Formula & System & Functional & Remark & Thermodynamic transition level ε(+1/-1) relative to the valence band maximum of amorphous HfO2 [eV] & Trap depth below the conduction band of amorphous HfO2, +1/-1 transition [eV] & Thermodynamic transition level ε(+1/-1) relative to the valence band maximum of amorphous SiO2 [eV] & Trap depth below the conduction band of amorphous SiO2, +1/-1 transition [eV] \\
\hline
interstitial H atom in the vicinity of the a-HfO2/a-SiO2 interface & z = 1.8 Å into a-HfO2 (z = 0 at interface 1), nearest bonded atoms 1 O at q = +1 and 2 Hf at q = -1 & DFT-HSE06 & one site in one model; its depth differs with its charge; this method missed its lab check & 3.91 & 1.65 & 4.71 & 2.76 \\